| crystal | case | method | remark | result |
|---|---|---|---|---|
| an O vacancy with added H and F near the interface of amorphous SiO2 on amorphous InGaZnO4 (model 2) | 0.4 Å into the amorphous SiO2 from interface 1 | HISS | one site in one model; one charge is only metastable; includes a wider rearrangement of the stack; its depth differs with its charge; the same calculation in HSE06 missed its lab check | transition level above valence band of amorphous InGaZnO4 (+2/0) 3.58 eV |
| defect complex V_O + 2 H near the heterointerface of an amorphous HfO2 film on amorphous InGaZnO4 | 5.7 Å into the amorphous HfO2 from interface 1 | TASK | one site in one model; one charge is only metastable; the passivant doesn't stay bonded at the defect; includes a wider rearrangement of the stack; the same calculation in HSE06 missed its lab check | transition level above valence band of amorphous InGaZnO4 (+4/+2) 2.51 eV |